Nb21S8 (I4/m): calculated and measured properties

Band gap. Calculations give 0.00 eV with r2SCAN+rVV10 and 0.00 eV with r²SCAN. In the lab it is 0 eV (a metal, no gap).